{"formula": "β-SrHN", "xc": "PBEsol", "mean atomic volume [A^3/atom]": 13.5}
{"formula": "ordered Cd0.4Zn0.6S", "sg": "Cm", "case": "(010) surface, 5.8 Å film", "xc": "r2SCAN+D3(BJ)", "specific surface energy [J m⁻²]": 0.67}
{"formula": "CaH12O6Cl2", "sg": "P321", "case": "neutral Cl vacancy, 42-atom cell", "xc": "AM05", "net μ_spin per cell [μ_B]": 0.998, "max. atomic spin moment ms [μ_B]": 0.153}
{"formula": "SrHfP2", "sg": "R3m", "case": "Te substituting for P (6-fold site), 1 in 14", "xc": "HSE06", "density of states within about 0.4 eV of the Fermi energy [states/eV per atom]": 0.162}